With PBE+D3(BJ), we obtain for a freestanding sheet of monoclinic ordered InSe0.625S0.375 (Cm, no. 8) (1 layer thick) a conduction-band effective mass of 0.21 mₑ.
With SCAN, we obtain for tetragonal RuCuAl4 (I422, no. 97) a density of states within about 0.4 eV of the Fermi energy of 0.447 states/eV per atom.
Calculations on a (10-10)-oriented surface of hexagonal CoCu (P63/mmc, no. 194) (slab thickness = 4.3 Å) with GGA-PBEsol yield a density of states within about 0.2 eV of the Fermi energy of 0.895 states/eV per atom, a spin polarisation near the Fermi level of -60.94 % and a maximum local spin moment of 1.721 μ_B.
With PBE+D3(BJ), we obtain for a neutral vacancy on the sulfur sublattice in orthorhombic Sb2SSeI2 (Pmn21, no. 31) (simulation box of 24 atoms) a mean outward displacement of first-shell atoms from the defect site of -0.166 Å and a maximum host-atom displacement of 0.479 Å.
With GGA-PBE, we obtain for a (110)-oriented surface of tetragonal CoNiAl2 (P4/mmm, no. 123) (slab thickness = 6.1 Å) a vacuum work function of 4.80 eV.
With DFT-LDA, we obtain for the (010) surface of LaYO3 (P21/m) (3.7 Å film) an electron affinity of 1.75 eV.
With GGA-PBE, we obtain for a neutral vacancy on the magnesium sublattice in C15 MgCu2 (simulation box of 24 atoms) a mean outward displacement of first-shell atoms from the defect site of -0.016 Å and a maximum host-atom displacement of 0.214 Å.
With r²SCAN, we obtain for a (010)-oriented surface of hexagonal ordered Mg1.5Zn0.5In (P-62m, no. 189) (slab thickness = 5.0 Å) a vacuum work function of 4.07 eV.
With GGA-PBEsol, we obtain for trigonal Ta2Nb2CN3 (P3m1, no. 156) (remark: doubtful: the cell and its end members may not have kept one structure) a mixing energy relative to TaNbN2 and TaNbC2 in the P-6m2 structure of -24.64 meV atom⁻¹.
With GGA-PBEsol, we obtain for a nitrogen-for-carbon substitution in alpha-Ta2C (on 1 of 9 sublattice sites) a substitution energy E_sub of -1.20 eV.
Calculations on a (10-10)-oriented surface of hexagonal close-packed Al (slab thickness = 19.7 Å) with PW91 (remark: doubtful: it includes the strain energy of another functional's geometry) yield a surface formation energy of 0.75 J/m^2. Experiment gives Al (Fm-3m) a mean surface energy of 0.98 J/m² (solid-vapor surface).
Calculations on a neutral vacancy on the sulfur sublattice (site 1 of 5) in trigonal Sn3S5Se (P3m1, no. 156) (36-atom simulation cell, with respect to the elemental phases) with PBE+D3(BJ) (remark: doubtful) yield a formation energy of 1.85 eV.
With GGA-PBEsol, we obtain for a (0001)-oriented surface of hexagonal Hg3Li (P63/mmc, no. 194) (slab thickness = 12.0 Å) a vacuum work function of 3.96 eV.
With HSE, we obtain for Hf3TiO8 (P-43m) a calculated bandgap energy of 5.09 eV.
With GGA-PBE, we obtain for a sheet of La3LuTe12 a mean nearest-neighbour (NN) spacing of 3.149 Å, a z_max − z_min of the atomic positions of 9.483 Å, an a-axis length of 6.212 Å, a mean bond length at the La site for 9-fold coordination of 3.342 Å and a mean bond length at the Lu site for 9-fold coordination of 3.286 Å.
Calculations on a (001)-oriented surface of cubic Pd (Fm-3m, no. 225) (slab thickness = 7.8 Å) with BLYP (remark: doubtful: it includes the strain energy of another functional's geometry) yield a surface formation energy of 0.96 J/m^2. In experiments on Pd (fcc, Fm-3m), the mean surface energy is 2.1 J/m².